Calculated properties

When tetragonal ZrCuIn5 (P4/mmm) is calculated with r²SCAN+SOC, the E_form is -0.1 eV per atom.